Task: estimate the transition-state theory on ωB97M-V//r²SCAN+rVV10 result for H2 adsorbed on a full inhibitor layer of methanesulfonic acid (bound by MeSO3H + OH* → CH3SO3* + H2O; 3.4 per nm²) on amorphous SiO2 with 4.1 OH/nm² (1.45 nm² cell) (remark: r2SCAN+rVV10 missed its lab check on layers' densities and losses; one patch of a glass that a learned potential made; the slab has a lower form).
Answer: activation energy for molecular desorption from the Arrhenius equation at 250 °C 0.03 eV, log10 of the molecular desorption rate constant in s⁻¹ at 150 °C 12.4, log10 of the molecular desorption rate constant in s⁻¹ at 250 °C 12.5, log10 of the molecular desorption rate constant in s⁻¹ at 350 °C 12.5 and log10 of the molecular desorption rate constant in s⁻¹ at 450 °C 12.6

Q: What does transition-state theory on r²SCAN+rVV10 give for SiH3(NSi2H6) adsorbed on a full inhibitor layer of aniline (bound by aniline → C6H6N* + ½ H2; 2.0 per nm²), less one molecule per cell, on clean (110) facet of W (1.48 nm² cell) (remark: not checked against measurements; with estimated vibrations)?
A: The activation energy for molecular desorption from the Arrhenius equation at 250 °C is 6.34 eV, the log10 of the pre-exponential factor for molecular desorption in s⁻¹ at 250 °C is 21.6, the log10 of the molecular desorption rate constant in s⁻¹ at 150 °C is -54.0, the log10 of the molecular desorption rate constant in s⁻¹ at 250 °C is -39.5 and the log10 of the molecular desorption rate constant in s⁻¹ at 350 °C is -29.7.

Task: estimate the transition-state theory on optB88-vdW//r²SCAN+rVV10 result for H2 adsorbed on amorphous Al2O3 with 7.2 OH per nm², carrying the product of O-H* + RuO4 → O-RuO3(OH)* (1.11 nm² cell) (remark: not checked against measurements; one patch of a glass that a learned potential made; the slab has a lower form).
Answer: activation energy for molecular desorption from the Arrhenius equation at 250 °C 0.04 eV, log10 of the molecular desorption rate constant in s⁻¹ at 150 °C 12.5, log10 of the molecular desorption rate constant in s⁻¹ at 250 °C 12.6, log10 of the molecular desorption rate constant in s⁻¹ at 350 °C 12.7 and log10 of the molecular desorption rate constant in s⁻¹ at 450 °C 12.7

Task: estimate the transition-state theory on r²SCAN+rVV10 result for Mo(C6H6)2 adsorbed on amorphous WO3 with 4.1 OH per nm² (a model of tungsten's native oxide) (1.46 nm² cell) (remark: not checked against measurements; a structure isn't fully relaxed; an electron probably moves on adsorption; may be too low, as electrons probably enter the slab's coarsely sampled conduction band; one patch of a glass that a learned potential made; the adsorbed molecule is an ion).
Answer: activation energy for molecular desorption from the Arrhenius equation at 250 °C 1.34 eV, log10 of the pre-exponential factor for molecular desorption in s⁻¹ at 250 °C 16.5, log10 of the molecular desorption rate constant in s⁻¹ at 150 °C 0.5, log10 of the molecular desorption rate constant in s⁻¹ at 250 °C 3.6, log10 of the molecular desorption rate constant in s⁻¹ at 350 °C 5.6 and log10 of the molecular desorption rate constant in s⁻¹ at 450 °C 7.1

Task: estimate the transition-state theory on r²SCAN+rVV10 result for bis(ethylcyclopentadienyl)ruthenium adsorbed on a full inhibitor layer of pyridine (bound by pyridine → pyridine*; 2.5 per nm²) on clean (0001) facet of Ru (1.57 nm² cell) (remark: not checked against measurements; with estimated vibrations).
Answer: activation energy for molecular desorption from the Arrhenius equation at 250 °C 0.82 eV, log10 of the pre-exponential factor for molecular desorption in s⁻¹ at 250 °C 18.2, log10 of the molecular desorption rate constant in s⁻¹ at 150 °C 8.5, log10 of the molecular desorption rate constant in s⁻¹ at 250 °C 10.4 and log10 of the molecular desorption rate constant in s⁻¹ at 350 °C 11.6

Q: What does transition-state theory on optB88-vdW//r²SCAN+rVV10 give for tricarbonyl(trimethylenemethane)ruthenium adsorbed on a full inhibitor layer of butylphosphonic acid (bound by BuPO3H2 + OH* → PC4H10O3* + H2O; 3.3 per nm²), less one molecule per cell, on amorphous HfO2 with 6.7 OH/nm² (1.19 nm² cell) (remark: not checked against measurements; one patch of a glass that a learned potential made; with estimated vibrations)?
A: The activation energy for molecular desorption from the Arrhenius equation at 250 °C is 1.00 eV, the log10 of the molecular desorption rate constant in s⁻¹ at 150 °C is 5.7, the log10 of the molecular desorption rate constant in s⁻¹ at 250 °C is 8.0 and the log10 of the molecular desorption rate constant in s⁻¹ at 350 °C is 9.5.

Q: What does transition-state theory on HSE06-D3(BJ)//r²SCAN+rVV10 give for (2,4-dimethylpentadienyl)(ethylcyclopentadienyl)ruthenium adsorbed on a full inhibitor layer of acetylacetone (enol) (bound by Hacac + NH2* → C5H7O2* + NH3; 3.4 per nm²), less one molecule per cell, on a-Si3N4 with an areal density of 4.3 per nm² for NH2 and 4.3 per nm² for NH (1.16 nm² cell) (remark: not checked against measurements; crowded by its periodic images; one patch of a glass that a learned potential made; the slab has a lower form; with estimated vibrations)?
A: The activation energy for molecular desorption from the Arrhenius equation at 250 °C is 0.78 eV, the log10 of the molecular desorption rate constant in s⁻¹ at 150 °C is 9.6, the log10 of the molecular desorption rate constant in s⁻¹ at 250 °C is 11.4 and the log10 of the molecular desorption rate constant in s⁻¹ at 350 °C is 12.6.

Task: estimate the transition-state theory on r²SCAN+rVV10 result for benzaldehyde adsorbed on TiN(100) (clean surface) (1.16 nm² cell) (remark: not checked against measurements).
Answer: activation energy for molecular desorption from the Arrhenius equation at 250 °C 2.30 eV, log10 of the pre-exponential factor for molecular desorption in s⁻¹ at 250 °C 19.1, log10 of the molecular desorption rate constant in s⁻¹ at 150 °C -8.3, log10 of the molecular desorption rate constant in s⁻¹ at 250 °C -3.0, log10 of the molecular desorption rate constant in s⁻¹ at 350 °C 0.5 and log10 of the molecular desorption rate constant in s⁻¹ at 450 °C 3.0